Simulation summary

Within ωB97X-D3(BJ), gaseous Ga(CF3) (name: (trifluoromethyl)gallium) is found to have a Ga–C distance of 2.132 Å. Within r²SCAN-D4//ωB97X-D3(BJ), the gas-phase dissociative ionization e⁻ + SiMe3(NEt2) → SiMe3 + NEt2⁺ (rearranged) + 2 e⁻ (remark: not checked against measurements) is found to have a thermochemical threshold at 0 K of 8.91 eV.